Calculated properties

Compound  Case  Functional  Computed gap of the thin slab with its surface states (before the step) [eV]  Highest occupied level of the slab (before the step, relative to vacuum) [eV]  Lowest unoccupied level of the slab (before the step, relative to vacuum) [eV]  Computed gap of the thin slab with its surface states (at the transition state) [eV]  Computed gap of the thin slab with its surface states (after the step, with any gaseous product gone) [eV]  Highest occupied level of the slab (after the step, with any gaseous product gone, relative to vacuum) [eV]
(101) face of α-cristobalite (SiO₂) bearing 4.9 single silanols (≡Si–OH) per square nanometre  reaction O-H* + Ge2H6 → O-GeH3* + GeH4 (first ligand exchange; GeH3 = germyl), simulation cell of area 1.63 nm²  HSE06-D3(BJ)//r²SCAN+rVV10  7.75  -9.19  -1.44  4.15  7.33  -8.53